[GGA-PBE] ScTaO4 [P-4m2]: calculated band-gap energy = 2.57 eV